First-principles data

Task: estimate the r2SCAN-L result for Fe4Ni (R-3m).
Answer: DOS within ~0.2 eV of E_F 0.994 states/eV per atom, spin polarization near the Fermi level -71.08 % and highest spin moment of any atom 2.713 μB

Task: estimate the DFT-PBEsol result for the (110) Sr2In3Bi2 surface (C2/m, monoclinic) (14.2 Å slab).
Answer: DOS within ~0.2 eV of E_F 0.404 states/eV per atom

Task: estimate the DFT-PBEsol result for the (101) Hf4SiP surface (P4/mcc, tetragonal) (4.0 Å slab).
Answer: DOS within ~0.2 eV of E_F 0.808 states/eV per atom

Task: estimate the DFT-PBEsol result for CuGeP2 (I-42d).
Answer: DOS within ~0.2 eV of E_F 0.483 states/eV per atom, G_Hill 19.29 GPa, aggregate Young's modulus Y (VRH) 54.16 GPa, second-order elastic constant C11 103.7 GPa, second-order elastic constant C12 96.45 GPa and second-order elastic constant C13 79.49 GPa

Task: estimate the OFR2 result for Ni2B (Fm-3m, cubic).
Answer: DOS within ~0.2 eV of E_F 0.403 states/eV per atom and average Fermi velocity 5.232 10⁵ m/s

Q: What does DFT-r2SCAN give for a (11-20) film of AuBi2As (about 10 Å thick (on the ordered crystal's own axes)) (remark: doubtful)?
A: The DOS within ~0.2 eV of E_F is 0.347 states/eV per atom.

Task: estimate the DFT-HSE06 result for the (100) V4WRu surface (Cmmm, orthorhombic) (4.2 Å slab).
Answer: DOS within ~0.2 eV of E_F 0.796 states/eV per atom

Q: What does r2SCAN+SOC give for VW (P4/nmm, tetragonal)?
A: The DOS within ~0.2 eV of E_F is 0.868 states/eV per atom and the average Fermi velocity is 4.866 10⁵ m/s.

Q: What does DFT-HSE06 give for the (10-10) surface of Ti3ZnN (P63/mmc) (4.9 Å film)?
A: The DOS within ~0.2 eV of E_F is 0.843 states/eV per atom.

Task: estimate the DFT-r2SCAN result for the (010) surface of Zr2ZnAl (Amm2) (10.1 Å film).
Answer: DOS within ~0.2 eV of E_F 1.025 states/eV per atom

Task: estimate the DFT-HSE06 result for the (110) surface of RuFeIrSi (F-43m) (6.2 Å film).
Answer: DOS within ~0.2 eV of E_F 0.325 states/eV per atom, spin polarization near the Fermi level 6.87 % and highest spin moment of any atom 3.642 μB

Task: estimate the DFT-HSE06 result for the (11-20) FePt2Au surface (R-3m, rhombohedral) (4.1 Å slab).
Answer: DOS within ~0.2 eV of E_F 0.357 states/eV per atom, spin polarization near the Fermi level -1.69 % and highest spin moment of any atom 3.498 μB